{"compound": "Rh2O3", "space_group": "Pbcn", "system": "interstitial Rh", "method": "HSE", "transition level above valence band (+3/+2) [eV]": 0.44, "transition level below conduction band (+3/+2) [eV]": 2.10}
{"compound": "orthorhombic ruthenium sesquisilicide", "space_group": "Pbcn, #60", "system": "Sb dopant on a Si site (Sb_Si), site 8d at 0.13 0.4 0.4", "method": "HSE", "remark": "further charges may be stable", "transition level above valence band (+1/0) [eV]": 0.95, "transition level below conduction band (+1/0) [eV]": 0.13}
{"compound": "antifluorite dicalcium germanide", "system": "Ca monovacancy (V_Ca)", "method": "r²SCAN with HSE06 band edges", "remark": "further charges may be stable", "transition level above valence band (+3/+2) [eV]": 0.20, "transition level below conduction band (+3/+2) [eV]": 0.83, "transition level above valence band (+2/-1) [eV]": 0.38}
{"compound": "rhombohedral perovskite lanthanum aluminate", "system": "Mg dopant on an Al site (Mg_Al)", "method": "PBE0", "transition level above valence band (+2/+1) [eV]": 0.50, "transition level above valence band (+1/0) [eV]": 0.58, "transition level above valence band (0/-1) [eV]": 0.67}
{"compound": "double perovskite Ba₂YSbO₆", "system": "W dopant on a Sb site (W_Sb)", "method": "r²SCAN with HSE06 band edges", "remark": "further charges may be stable", "transition level above valence band (+1/0) [eV]": 4.09, "transition level below conduction band (+1/0) [eV]": 1.63}
{"compound": "hexagonal antiperovskite Ba₃SbN", "space_group": "P6₃/mmc, #194", "system": "Cr dopant on a Ba site (Cr_Ba)", "method": "r²SCAN+rVV10 with HSE06 band edges", "remark": "further charges may be stable", "transition level above valence band (+2/+1) [eV]": 0.50, "transition level above valence band (+1/0) [eV]": 0.78, "transition level below conduction band (+1/0) [eV]": 0.65}
{"compound": "o-hafnium oxide", "space_group": "Pca2₁, #29", "system": "B dopant on a Hf site (B_Hf)", "method": "r²SCAN with HSE06 band edges", "transition level above valence band (+1/0) [eV]": 1.07, "transition level below conduction band (+1/0) [eV]": 5.01}
{"compound": "orthorhombic BaSiN₂", "space_group": "Cmce, #64", "system": "N self-interstitial (Nᵢ)", "method": "r²SCAN with HSE06 band edges", "transition level above valence band (-1/-3) [eV]": 3.04, "transition level below conduction band (-1/-3) [eV]": 1.08}